DFT results

At the rev-vdW-DF2 level, WSnTe4 (P3m1) shows an atomic volume of 28.5 A^3/atom.

At the WC level, RuCo2NiSi8 (P2/m) (-3.6% biaxial strain in the (100) plane) shows a density of states N(E) averaged over approximately EF ± 0.4 eV of 0.354 states/eV per atom.

According to PBEsol, NbW2CN2 (P-6m2) has a density of states N(E) averaged over approximately EF ± 0.2 eV of 0.293 states/eV per atom, an intraband plasma frequency ωp (isotropic average) of 4.649 eV, a bare in-plane plasma frequency ωp,ab of 4.730 eV, a bare c-axis plasma frequency ωp,c of 4.482 eV, a directionally averaged resistivity–mean free path product of 12.28 10⁻¹⁶ Ω m² and an in-plane ρλ product of 12.10 10⁻¹⁶ Ω m².

At the MACE-MPA-0 (machine-learned potential) level, Fe7CoNi6 (P4/mmm) (ε_[001] = +1.2%, uniaxial) shows a strain energy Es of 0.952 meV/atom and an axial stress under uniaxial loading (tensile positive) of 2.265 GPa.